Simulation summary

| Formula | Symmetry | Case | Method | Ionisation energy [eV] |
|---|---|---|---|---|
| VRb2F2Cl4 | No. 12 | (110) slab, 22.4 Å film | DFT (r2SCAN) | 6.34 |